Simulation summary

At the r2SCAN level, Ru4TaTi3 (I4/mmm, no. 139) shows an unscreened free-electron (Drude) plasma energy of 4.43 eV, a first (lowest) plasmon energy of 10.60 eV, a solar-weighted absorptance of an optically thick sample of 44 %, a visible light transmittance of a 10 nm film of 12 %, a spectral width of the indefinite-permittivity range of 0.00 eV and an average interband contribution to Im(ε) in the 800–2500 nm range of 26.